Calculated properties

Calculations on tetragonal SrZrO3 (I4/mcm) with optB88-vdW yield a calculated E_g of 3.8 eV.